## (010) Pt$_{4}$Pd$_{3}$ surface [Immm, orthorhombic], film 3.9 angstroms in thickness
DFT (PBEsol) results
E$_{surf}$: 2.1 J/m^2